Simulation summary

HfO4Sn(001) (P2_1/c), 8.1 Å thick
functional: PBE
E_surf: 1.33 J m⁻²

alpha-cristobalite SiO2 (P41212), (001) surface, 8.9 Å film
functional: PBE
E_surf: 1.88 J m⁻²
observed: SiO2 (phase not stated): mean surface energy 0.287 J/m²

Al2As3B2Sb(010) (Cm), 9.3 Å thick
functional: PBEsol
E_surf: 0.65 J m⁻²

CdMgO3Zn(100) (Imm2), 8.3 Å thick
functional: MACE-MPA-0 (machine-learned potential)
E_surf: 0.96 J m⁻²

Co2GeSi(100) (P2_1), 13.5 Å thick
functional: PBEsol
E_surf: 1.76 J m⁻²

SrAgAs (P63/mmc), (11-20) surface, 8.9 Å film
functional: LDA
E_surf: 1.02 J m⁻²

C2HfSi(11-20) (P6_3mc), 6.6 Å thick
functional: LDA
remark: doubtful: it includes the strain energy of another functional's geometry
E_surf: 1.79 J m⁻²

hexagonal sodium antimonide(0001), 9.5 Å thick
functional: SCAN
remark: doubtful: it includes the strain energy of another functional's geometry
E_surf: 0.30 J m⁻²

titanium mononitride(001), 8.5 Å thick
functional: RPBE
remark: doubtful: it includes the strain energy of another functional's geometry
E_surf: 1.06 J m⁻²

N2TiZr(110) (P4/mmm), 4.4 Å thick
functional: PBE
E_surf: 1.29 J m⁻²

CrB-type SiYb(001) (Cmcm), 3.8 Å thick
functional: PBEsol
remark: doubtful
E_surf: 1.08 J m⁻²

AgCd(110) (Pm-3m), 7.0 Å thick
functional: r2SCAN+D3(BJ)
remark: doubtful: it includes the strain energy of another functional's geometry
E_surf: 1.07 J m⁻²